Simulation summary

Task: estimate the PBEsol result for Na substituting for Nb in Nb4N5 in I4/m (6.25% Na).
Answer: density of electronic states g(E) within roughly 0.4 eV on either side of the Fermi level 0.217 states/eV per atom

Task: estimate the SG4 result for ScNiCu in No. 107.
Answer: density of electronic states g(E) within roughly 0.4 eV on either side of the Fermi level 0.707 states/eV per atom

Task: estimate the HSE06 result for F substituting for O in La5Sn3O in Fmmm (1 in 4).
Answer: density of electronic states g(E) within roughly 0.4 eV on either side of the Fermi level 0.645 states/eV per atom

Task: estimate the LDA result for Y<sub>2</sub>CuNi<sub>3</sub>Ge<sub>4</sub> in No. 115.
Answer: density of electronic states g(E) within roughly 0.4 eV on either side of the Fermi level 0.463 states/eV per atom

Q: What does HSE06 give for cubic strontium nickelate (remark: doubtful)?
A: The density of electronic states g(E) within roughly 0.4 eV on either side of the Fermi level is 0.258 states/eV per atom and the largest on-site spin moment is 1.024 μ_B.

Task: estimate the r2SCAN result for Ba substituting for Sr (14-fold site) in Sr<sub>3</sub>Ag<sub>2</sub> in No. 148 (5.56% Ba doping).
Answer: density of electronic states g(E) within roughly 0.4 eV on either side of the Fermi level 0.739 states/eV per atom

Q: What does HSE06 give for Tl substituting for Ga in Co<sub>2</sub>Ga<sub>2</sub>Ge in No. 164 (on 1 of 12 sublattice sites)?
A: The density of electronic states g(E) within roughly 0.4 eV on either side of the Fermi level is 0.453 states/eV per atom.

Q: What does optB88-vdW give for 2H-tantalum diselenide in No. 194?
A: The density of electronic states g(E) within roughly 0.4 eV on either side of the Fermi level is 0.680 states/eV per atom.

Task: estimate the HSE06 result for Si substituting for Au in fluorite-type AuIn<sub>2</sub> (on 1 of 8 sublattice sites).
Answer: density of electronic states g(E) within roughly 0.4 eV on either side of the Fermi level 0.310 states/eV per atom

Task: estimate the LDA result for a neutral Al vacancy (site 1 of 4) in Ti<sub>3</sub>Al<sub>7</sub> in No. 2 (30 atoms/cell).
Answer: density of electronic states g(E) within roughly 0.4 eV on either side of the Fermi level 0.489 states/eV per atom

Q: What does r2SCAN give for Zn substituting for Co in CsCl-type cobalt monosilicide in No. 221 (3.12% Zn doping)?
A: The density of electronic states g(E) within roughly 0.4 eV on either side of the Fermi level is 0.514 states/eV per atom, the near-E<sub>F</sub> spin polarization is -58.69 %, the net μ<sub>spin</sub> per cell is 27.43 μ_B and the largest on-site spin moment is 0.972 μ_B.

Task: estimate the HSE06 result for As substituting for S (site 1 of 3) in Ti<sub>3</sub>InS<sub>6</sub> in No. 164 (on 1 of 18 sublattice sites).
Answer: density of electronic states g(E) within roughly 0.4 eV on either side of the Fermi level 0.247 states/eV per atom